* MnFe2Pt [I4/mmm], (100)-oriented surface, t_film = 7.2 Å: HSE12s (remark: not the ground state; doubtful: it includes the strain energy of another functional's geometry) surface energy 1.37 J/m2
* Ti5WCo4 [P4/mmm], (110)-oriented surface, t_film = 4.3 Å: HISS (remark: doubtful: it includes the strain energy of another functional's geometry) surface energy 2.25 J/m2
* BSi2P [I-42d], (110)-oriented surface, t_film = 12.3 Å: SevenNet-l3i5 (machine-learned potential) surface energy 1.29 J/m2
* SrCaTe4 [P4/nbm], (100)-oriented surface, t_film = 10.3 Å: HSE06 surface energy 0.39 J/m2
* β-LaS2, (100)-oriented surface, t_film = 12.1 Å: r2SCAN surface energy 1.01 J/m2
* ZrNiSi2 [Cmcm], (001) surface, 7.6 Å film: HSE06 (remark: doubtful: it includes the strain energy of another functional's geometry) surface energy 1.61 J/m2
* CsThS2F [P21/m], (010) surface, 10.4 Å film: PBEsol surface energy 0.68 J/m2
* GaO [P41212], (001)-oriented surface, t_film = 9.0 Å: WC (remark: doubtful: it includes the strain energy of another functional's geometry) surface energy 1.66 J/m2